With r²SCAN+rVV10, we obtain for w-AlN:Y with Y at 8.33% of cation sites ((0001) epitaxial film, -2% biaxial strain, alloy modeled by one Al44Y4N48 SQS, polarization reversal of 48 formula units along the lowest path found without constraints) a cell volume per cation at the saddle point of 21.75 Å³, a transition-state c/a ratio of 1.681 and a calculated band gap (at the transition state) of 3.8 eV.
With rev-vdW-DF2, we obtain for NH2(ad) on an Ir(211) slab preloaded with 1.6 C5H4Et groups per nm² (cell cross-section 1.82 nm^2) a net atoms-in-molecules (AIM) charge of the adsorbate of -0.26 e, an adsorption-induced work function shift Δφ of -0.20 eV and a highest-frequency harmonic mode of the adsorbate of 3443 cm^-1.
Calculations on a Ga atom (bonded to 4 O at 1.81 to 2.00 Å; 2.6 Å from the defect's centre; 4.6 Å into the amorphous InGaZnO4 from the interface) at a Ga vacancy with added 2 H (charge +1; 2.1 Å into the amorphous InGaZnO4 from the interface) in a stack of a-SiO2 on a-InGaZnO4 with DFT-HSE06 (remark: one small model of the interface; includes a wider rearrangement of the stack; an unsure alignment; atoms move off their sites) yield a ground-state IAO charge of Ga of 1.12 e.
Calculations on an H interstitial near the interface of fully strained Al0.25Ga0.75As on GaAs(001) (5.6 Å into the Al0.25Ga0.75As from interface 1, bonded to 1 As + 1 Ga at charge +1, bonded to 1 Al at charge -1) with HISS (remark: one site in one model; a metastable level in HSE06; its depth differs with its charge; the same calculation in HSE06 missed its lab check) yield a thermodynamic charge transition level ε(0/-1) referenced to the GaAs valence band maximum of 0.37 eV.
With r²SCAN+rVV10, we obtain for monolayer SiGeTe2 in the SnS structure, Si and Te on top, Ge and Te at the bottom (in a form that is relaxed from a start with the two planes slid opposite ways, and the metals close together between the chalcogens, on the polar form's lattice) (remark: not checked against measurements; the gap closes away from the polar form, so it's sensitive to the k-mesh; the gap closes, so it's sensitive to the k-mesh) an energy relative to the polar phase of -266.75 meV per 4-atom cell.
With PBE0-D3(BJ)//ωB97X-D3(BJ), we obtain for gaseous WCl5(OtBu) (name: (tert-butoxo)pentachlorotungsten) (remark: not checked against measurements; the ion is at best metastable) an IP_ad of 9.34 eV.
Calculations on an Ir dopant on a Zr site in m-ZrO2 (charge 0, spin 1/2, about C1 symmetry, nucleus: Ir with 6 O at 1.94 to 2.12 Å, part of the defect and with the most spin) with DFT-HSE06 (remark: transition-metal guests' couplings missed their lab check; much of the isotropic part may be the PAW potential's error; the PAW potential made test molecules' isotropic parts too large; the orbital term is left out, and may be large; the isotropic part lacks core polarization; in a test radical the isotropic part was over 25% off the all-electron value) yield a smallest-magnitude principal component of the Ir-193 HFC tensor of -22.0 MHz, a principal value of A(¹⁹³Ir) of intermediate magnitude of -49.2 MHz and a largest-magnitude principal value of the ¹⁹³Ir hyperfine tensor of -102 MHz.
With DD-PBE0 on HSE06 geometries, we obtain for an Al–F defect pair (Al_Hf–F_O) in ordered Hf0.5Zr0.5O2 (Pc) (polar orthorhombic phase, Hf and Zr in alternate (001) planes, charge -1, spin 1/2, on the O site with 2 Hf and 1 Zr at a mean 2.11 Å, about C1 symmetry, nucleus: F with 1 Al at 1.93 Å, 1 Hf at 2.40 Å and 1 Zr at 2.56 Å, part of the defect, 2.56 Å from the atom with the most spin) an isotropic ¹⁹F hyperfine coupling constant of 54.3 MHz, an anisotropic hf coupling A_aniso of ¹⁹F (A∥ = A_iso + 2A_aniso) of 4.71 MHz and a spin density integrated over the atom's Voronoi cell of 0.010 electrons.
Calculations on an O atom (bonded to 3 In at 2.07 to 2.10 Å) in amorphous In-Ga-Zn-O (In:Ga:Zn = 10:1:1) (quenched structure 5, no defects) with LAK on r²SCAN geometries (remark: such values missed their lab check; a learned potential made the glass) yield a ¹⁷O QCC (C_Q) of 5.12 MHz.
Calculations on a surface Ti atom (bonded to 7 Si, and to 5 C of the adsorbate; 0.5 Å above the adsorbate-free surface's top heavy atom) beside reacted HfCp(NMe2)3 (split into C6H18HfN3 (on Si and Ti) and C5H5 (on Ti)) on bare C54-TiSi2(001) (coverage 0.64 per nm²) with r²SCAN ΔSCF on r²SCAN+rVV10 geometries (remark: its lab check passed, but had no case like this; the thin slab distorts; the surface is metastable, as it has a lower form; its calibration, in a metal, may not carry over; other products may be lower) yield a binding energy of the Ti 2p3/2 photoemission line (zero at the Fermi level, calibrated using one measured line) of 454.18 eV.
With PBE0-D3(BJ)//ωB97X-D3(BJ), we obtain for the gas-phase oxidative addition IrCl3 + CH3OH → IrH(CH3O)Cl3 (remark: the same calculation in ωB97M-V missed its lab check on transition metals' reaction enthalpies; strong spin-orbit coupling is left out) a ΔH of reaction at 298 K of -34.9 kJ/mol.
Calculations on an In atom (with a share of the trapped electrons; neighbours O at 2.07, 2.22, 2.26 and 2.28 Å; nearest metal In at 2.83 Å; 1.9 Å from the defect) at an O vacancy holding one H (charge -1; as H on metal; the missing O was bonded to 3 In and 1 Zn; nearest metals In at 1.9 Å, Zn at 2.2 Å, In at 2.3 Å, In at 2.5 Å and Ga at 3.2 Å) in amorphous In-Ga-Zn oxide (In:Ga:Zn = 4:1:1) with HSE06 on r²SCAN geometries (remark: such values missed their lab check, which had only other elements; a learned potential made the glass; it may ionize in a larger cell; metals trap two of the electrons, and in HSE06 such forms are almost never as stable as charge +1) yield a C_Q(¹¹⁵In) of -372 MHz and an asymmetry ηQ of the quadrupole coupling tensor of 0.48.
Calculations on gaseous Sc(NH2)(OEt)2 (name: amidodiethoxoscandium) with ωB97M-V//ωB97X-D3(BJ) (remark: not checked against measurements) yield a vertical IP of 8.90 eV, an IP_ad of 8.22 eV, an electron affinity E(optimized neutral) − E(optimized anion) of 0.12 eV and a VDE (anion) of 0.32 eV.
With PBEsol on r²SCAN geometries, we obtain for In diffusion by exchange with a vacancy in ZrN (Fm-3m) (occupying the N lattice site, associated with a missing N atom) (remark: not checked against measurements; activation energies built on it missed their lab check) an activation energy for migration in three dimensions of 3.17 eV and a highest transition-state energy among the impurity hops, referenced to the ground-state impurity–vacancy complex of 2.33 eV.
With HSE06 on r²SCAN geometries, we obtain for a Ga atom (bonded to 6 O; to 4 O without the defect; 3.70 Å from the defect) at interstitial H (charge -1; as H on metal; nearest metals Ga at 1.6 Å, Zn at 2.2 Å, Zn at 2.6 Å, Ga at 3.1 Å and Ga at 3.2 Å) in amorphous In-Ga-Zn-O (In:Ga:Zn = 1:2:1) (remark: such values missed their lab check; a learned potential made the glass; usually not the lowest form at this charge; includes a lasting rearrangement of the glass) a nuclear quadrupole coupling constant C_Q of ⁷¹Ga of -30.8 MHz.
With DFT-r2SCAN, we obtain for an In atom (bonded to 5 O; 3.52 Å from the defect) at an O vacancy (charge +2; the missing O was bonded to 3 In and 1 Ga; nearest metals In at 2.1 Å, Ga at 2.4 Å, In at 2.5 Å, In at 2.7 Å and Ga at 3.3 Å) in non-crystalline In-Ga oxide of metal composition In:Ga = 3:1 (remark: such values missed their lab check, which had only other elements; a learned potential made the glass) a C_Q(¹¹⁵In) of 163 MHz and an asymmetry ηQ of the quadrupole coupling tensor of 0.67.